When KNi2O6Sr2 in C2/c is calculated with r²SCANh, the ΔHf is -1.90 eV per atom.
We ran r²SCAN+rVV10 on Ga3Nb5Zn in P6_3/mcm (ISPIN = 1) and found that its ΔHf is -0.37 eV per atom.
When K2Na2Li2Co2O5 in P42/mnm is calculated with r²SCAN+U, the ΔHf is -1.42 eV per atom.
When Hg3N5Ti6 in P6_3/mmc is calculated with r²SCAN, the ΔHf is -1.40 eV per atom.
When FeIrV2 in Pmmm is calculated with r²SCAN, the ΔHf is -0.41 eV per atom.
We ran r²SCAN+rVV10 on polylithionite-1M (AlF2KLi2O10Si4) in C2 and found that its ΔHf is -3.12 eV per atom.
We ran r²SCAN on In5Nb in Cmcm (ISPIN = 1) and found that its ΔHf is -0.04 eV per atom.
When InIrO5Ti in Cc is calculated with r²SCAN+U, the ΔHf is -2.00 eV per atom.
When AlMoNbO7 in P2/c is calculated with r²SCAN+rVV10, the ΔHf is -2.67 eV per atom.
When MgAl4V3B4O16 in Pm is calculated with r²SCAN+U, the ΔHf is -2.88 eV per atom.
We ran r²SCAN+rVV10 on BeHgSe2 in Pca2_1 and found that its ΔHf is -0.57 eV per atom.
When BaCr2Te4 in Pnma is calculated with r²SCAN+rVV10, the ΔHf is -0.91 eV per atom.
When Be17Fe2 in R-3m is calculated with r²SCAN, the ΔHf is -0.06 eV per atom.
We ran r²SCAN on Ti3Ag2Ge3 in P21/c and found that its ΔHf is -0.43 eV per atom.
When GaLaMn in P4/nmm is calculated with r²SCAN, the ΔHf is -0.47 eV per atom.
When Se4SnY2 in R-3m is calculated with r²SCAN+rVV10, the ΔHf is -1.61 eV per atom.
When FeNiSe4 in P2/m is calculated with r²SCAN, the ΔHf is -0.30 eV per atom.
We ran r²SCAN on ScRuN in Ibam and found that its ΔHf is -1.36 eV per atom.
We ran r²SCAN+rVV10 on Bi2O6Pt in P4_2/mnm and found that its ΔHf is -0.94 eV per atom.
When h-MnO3Y in P6_3cm is calculated with r²SCAN+U, the ΔHf is -3.05 eV per atom.
When BaNi3Ta5 in C2/m is calculated with r²SCAN, the ΔHf is -0.12 eV per atom.
When ScAl2N3 in Pnma is calculated with r²SCAN, the ΔHf is -1.54 eV per atom.
We ran r²SCAN on PdSi3 in P31m and found that its ΔHf is -0.15 eV per atom.
When rock-salt AsSc in Fm-3m is calculated with r²SCAN+rVV10, the ΔHf is -1.61 eV per atom. Experiment gives it a formation enthalpy of -1.39 eV/atom (298 K).
When HfPS6Sb in P2_1/c is calculated with r²SCAN+rVV10, the ΔHf is -0.77 eV per atom.
We ran r²SCAN+rVV10 on In2O7W in P-1 and found that its ΔHf is -1.87 eV per atom.
We ran r²SCAN+rVV10 on Ag18Au4Cd16S10Zn11 in P-4m2 and found that its ΔHf is -0.35 eV per atom.
When BiCoPb8Pd9Zr9 in Imm2 is calculated with PBEsol, the ΔHf is -0.50 eV per atom.
We ran r²SCAN on Ni7Ta6 in R-3m and found that its ΔHf is -0.26 eV per atom.
When Ti3NbAs5 in Cm is calculated with r²SCAN+rVV10, the ΔHf is -0.89 eV per atom.
We ran r²SCAN on brezinaite (Cr3S4) in C2/m and found that its ΔHf is -1.02 eV per atom. In experiments on Cr3S4 (C2/m), the formation enthalpy is -599.2 kJ/mol, or -0.8872 eV/atom (brezinaite, 298.15 K).
When ordered W0.5Mo1.5N3 in P6_322 is calculated with r²SCAN, the ΔHf is -0.51 eV per atom.